First-principles data

Crystal	Symmetry	Case	Theory	Remark	Effective mass of electrons [m_0]
Li$_6$AsPO$_8$	Pm	-	r²SCAN	-	0.71
GeSnSiN4	Cm	-	DFT-LDA	-	0.20
PbBi2Te4	-	sheet	GGA-PBE	-	0.10
ordered AlAs$_{0.75}$Sb$_{0.25}$	Pmm2	-	DFT-LDA	-	0.19
Cs$_3$K$_9$Zn$_2$Se$_8$	Cm	-	GGA-PBEsol	-	0.26
Cd2Al3GaS8	C2	-	WC	-	0.25
ordered Zn$_{0.75}$Cd$_{0.25}$O	P$\bar{4}$3m	-	SCAN	-	0.12
MgPb$_3$I$_8$	P2/m	-	PBE+D3(BJ)	-	0.40
YScAl2O6	R3	-	GGA-PBEsol	-	0.75
SnGeSi$_2$O$_8$	P$\bar{1}$	-	WC	-	0.32
3R-AgInO$_2$	-	-	revPBE+D3(BJ)	-	0.28
rhombohedral SbI3	R-3	-	DFT-LDA	-	0.52
MoW$_2$S$_6$	Cm	nanosheet, 2 layers thick	r²SCAN+D3(BJ)	-	0.36
ScInO$_3$	R3c	-	r²SCAN	-	0.40
In$_3$Se$_2$S	Cm	-	vdW-DF2	-	0.08
Zn$_2$GeSiN$_4$	Pc	-	GGA-PBE	-	0.24
MoW$_2$O$_9$	P$\bar{3}$m1	-	GGA-PBEsol	doubtful: the gap is so narrow that the bands may be inverted	0.22
Sc$_2$InAl$_2$N$_5$	Cm	-	vdW-DF-cx	-	0.54
Zn$_4$Sn$_4$SbP$_7$	P1	-	r²SCAN	-	0.09
Ca2ZrTiO6	C2/m	-	GGA-PBE	-	0.86
W$_3$MoS$_4$Te$_2$Se$_2$	Pm	-	DFT-LDA	-	0.53
W2S3Se	P2/m	sheet, 1 layer	PBE+D3(BJ)	doubtful	0.42
LaSiGeNbO$_8$	I$\bar{4}$m2	-	DFT-LDA	-	2.56
HfNF	Pmn2$_1$	-	optB88-vdW	-	1.07
LaYO2I2	Imma	-	DFT-LDA	doubtful	0.67
NaBiSeS	I4$_1$md	-	DFT-LDA	doubtful: the k-points may have missed a band edge, or a crossing of bands	0.12
SrCaAu$_4$O$_8$	I$\bar{4}$	-	WC	-	2.10
Ga$_6$AsP$_3$Sb$_2$	P1	-	GGA-PBE	-	0.06
SnBiSbTe4	R3m	-	r²SCAN+rVV10	-	0.15
CdCl$_2$	R$\bar{3}$m	-	SCAN	-	0.38
SnPS$_3$	R$\bar{3}$	-	GLLB-SC	doubtful: differences from other cells or methods may come from unequal k-meshes, smearings or other settings	0.98
CdI2-type MgI$_2$	-	-	PBE+D3(BJ)	-	0.46